LuNbN2 (P63/mmc); DFT-r2SCAN; first-order pressure coefficient of the electronic gap -11.0 meV/GPa; calculated hydrostatic deformation potential of the gap (dE_g/dlnV) 2.88 eV; calculated direct-gap volume deformation potential aV 1.25 eV; bulk modulus B 261 GPa
SrPd(PO4)2 (P-3); DFT-r2SCAN; first-order pressure coefficient of the electronic gap 12.9 meV/GPa; calculated hydrostatic deformation potential of the gap (dE_g/dlnV) -0.86 eV; calculated direct-gap volume deformation potential aV -1.26 eV; bulk modulus B 66.6 GPa
Hg2ZnS3 (Cmc21); DFT-r2SCAN; first-order pressure coefficient of the electronic gap 32.6 meV/GPa; calculated hydrostatic deformation potential of the gap (dE_g/dlnV) -2.10 eV; calculated direct-gap volume deformation potential aV -2.10 eV; bulk modulus B 64.4 GPa
CaMgTaN3 (P21/m); DFT-r2SCAN; first-order pressure coefficient of the electronic gap -23.9 meV/GPa; calculated hydrostatic deformation potential of the gap (dE_g/dlnV) 2.53 eV; calculated direct-gap volume deformation potential aV 3.17 eV; bulk modulus B 106 GPa